compound  theory  remark  valence band offset E_v(film) − E_v(substrate) [eV]  conduction band offset E_c(film) − E_c(substrate) [eV]
I-42d MgGeAs2(100) on I-42d MgSiAs2(100), fit 3  r2SCAN+rVV10 with HSE06 band edges  not checked against measurements  0.23  -0.02
tetragonal GeO2(110)/cubic AlAs(110) stack  r2SCAN+rVV10 with HSE06 band edges  -  -2.06  -0.29